{"compound": "Na2US3", "space_group": "C2/m", "method": "HISS", "magnetic moment [μB/atom]": 0.3}